Calculated properties

formula & case & theory & remark & O 1s core ionization energy (relative to the vacuum level of the surface with no adsorbate, calibrated using one experimental peak) [eV] & ΔEB(O 1s) relative to the substrate line [eV] \\
\hline
amorphous SiO2 with 4.1 OH groups/nm² & O atom (in CH3O3S; bonded to S, and to Si of the surface) of the adsorbed product of the step OH* + MeSO3H → O3SMe* + H2O, surface concentration Γ = 0.69 nm⁻² & HSE06 ΔSCF on r2SCAN+rVV10 geometries & its lab check passed, but had no case like this; one small patch, and a learned potential made the glass; the surface is metastable, as it has a lower form; the product may have lower forms & 539.47 & 1.30 \\